Calculated properties

CaY2Te3 in Immm, no. 71 by DFT (r2SCAN) → ΔE_f -1.65 eV/atom
Zn3V2O8 in Cmce, no. 64 by r²SCAN+D3(BJ) → ΔE_f -2.15 eV/atom
V5MoMn4 in P4/mmm, no. 123 by OFR2 (remark: doubtful: it includes the strain energy of another functional's geometry) → ΔE_f -0.25 eV/atom
Al6AsSb5 in C2, no. 5 by mBEEF (remark: doubtful: it includes the strain energy of another functional's geometry) → ΔE_f -0.34 eV/atom
ordered BaSe0.25Te0.75 in Cmmm, no. 65 by DFT-PBEsol → ΔE_f -1.85 eV/atom
ordered Hg0.6Zn0.4Te in I-4m2, no. 119 by rMS-RPBEl (remark: doubtful: it includes the strain energy of another functional's geometry) → ΔE_f -0.29 eV/atom
TaNb4Ti2C7 in R-3m by hybrid DFT (HSE06) → ΔE_f -0.80 eV/atom
ordered PuSb0.25P0.75 in Pm-3m, no. 221 by DFT (r2SCAN) → ΔE_f -1.34 eV/atom
SrTiNiAs2 in I-4m2, no. 119 by SevenNet-0 (machine-learned potential) → ΔE_f -0.86 eV/atom
MnSnSe4 in P2/m by r²SCAN+rVV10 → ΔE_f -0.53 eV/atom
SiSO in I212121 by hybrid DFT (HSE06) → ΔE_f -1.73 eV/atom
Ni6Au2Sn9Pb3 in Pm, no. 6 by DFT-PBEsol → ΔE_f -0.16 eV/atom
Ta5WTiC7 in R3m by vdW-DF-C09 (remark: doubtful: it includes the strain energy of another functional's geometry) → ΔE_f -0.67 eV/atom
Pu2Rh2In in P4/mbm, no. 127 by DFT (r2SCAN) → ΔE_f -0.69 eV/atom
Mn2Fe5Ni7 in P4/mmm, no. 123 by DFT-PBEsol → ΔE_f -0.02 eV/atom
Ta5Mo2 in R-3m, no. 166 by OFR2 → ΔE_f -0.11 eV/atom
ordered In0.75Ga0.25P0.5Sb0.5 in R3m, no. 160 by DFT (r2SCAN) → ΔE_f -0.28 eV/atom
Ba4Sr4Ca5 in I4/m, no. 87 by r²SCAN+D3(BJ) (remark: doubtful: it includes the strain energy of another functional's geometry) → ΔE_f 0.04 eV/atom
Sr3Pd4Bi2Sb2 in P-3m1, no. 164 by optB88-vdW (remark: doubtful: it includes the strain energy of another functional's geometry) → ΔE_f -0.73 eV/atom
Hf3TiCrN4 in Cm by SevenNet-l3i5 (machine-learned potential) → ΔE_f -1.34 eV/atom
La2Pd2Te in P4/mbm, no. 127 by MACE-MPA-0 (machine-learned potential) → ΔE_f -1.05 eV/atom
Ta2TiNi3Al18 in C2 by SevenNet-l3i5 (machine-learned potential) (remark: doubtful: it relaxed to a cell whose proportions differ from the given one's by over 8%) → ΔE_f -0.30 eV/atom
TaCoAl2 in P4/mmm by hybrid DFT (HSE06) (remark: doubtful: it includes the strain energy of another functional's geometry) → ΔE_f -0.37 eV/atom
AgCu2Al2 in P4/mbm, no. 127 by PET-OMat-S (machine-learned potential) → ΔE_f -0.11 eV/atom